formula	space group	theory	bulk modulus [GPa]
Hf5Sn3	P63/mcm	r²SCAN	121
Co₂N	Pnnm	r²SCAN	197
LiGe₃P₃	I4/m	r²SCAN+rVV10	24
NaAsS₂	C2/c	r²SCAN	27
Ga₆La	Cmcm	r²SCAN	68
NiBaSi	P2₁3	r²SCAN	67
KBiS2	C2/c	GGA-PBEsol	19
GeSi₇	Pbam	r²SCAN+rVV10	91